hexagonal ordered Sn₀.₂₅Si₀.₇₅ (space group P6̄m2), +1% uniaxial strain along [0001] / r2SCAN meta-GGA (remark: without LO-TO splitting) / top optical phonon: 459 cm⁻¹
cubic BiMgAu (space group F4̄3m), at 3 GPa / r2SCAN meta-GGA (remark: without LO-TO splitting) / top optical phonon: 186 cm⁻¹
tetragonal Al₃P₂As (space group I4̄m2) / DFT-LDA (remark: without LO-TO splitting) / top optical phonon: 443 cm⁻¹
tetragonal BiInScO₂ (space group I4mm), +2.4% biaxial strain in the (001) plane, other dimensions held / DFT (PBEsol) (remark: without LO-TO splitting) / top optical phonon: 513 cm⁻¹